First-principles data

According to r2SCAN, the bcc Mo(110) / bcc W(110) junction (the lowest in energy of 3 small samples, listed from the bottom up, strained by up to 0.3%, close-packed rows parallel, with about 25% of the atoms exchanged at random between the two interfacial planes) (remark: the mixing is imposed, and needn't be stable) has a minimum Mo–W separation between the underlying Mo and the overlying W of 2.73 Å.